DFT results

| Crystal | Symmetry | Theory | Formation enthalpy [eV per atom] |
|---|---|---|---|
| MnPd12Pt3 | P4/mmm | DFT-r2SCAN | -0.11 |
| Mn4O7F | Cc | r2SCAN+U | -1.92 |
| RhSnAs | P2_1/c | DFT-r2SCAN | -0.41 |
| Ti3Co2Pd2As4 | Pm | DFT-r2SCAN | -0.68 |
| Sc3ZnN | Pm-3m | DFT-r2SCAN | -1.10 |
| Pd2Cu5Au5 | C2/m | DFT-r2SCAN | -0.05 |
| Y2SnI2 | P-3m1 | r2SCAN+rVV10 | -1.32 |
| C17H19Co | P2_1 | r2SCAN+rVV10 | 0.01 |
| PdPt12In3 | P4/mmm | DFT-r2SCAN | -0.33 |
| Zr2CoGe2 | C2/m | DFT-r2SCAN | -0.76 |
| Ba2Zn3 | Immm | DFT-r2SCAN | -0.21 |
| Tl2AgIrCl6 | Fm-3m | r2SCAN+rVV10 | -0.93 |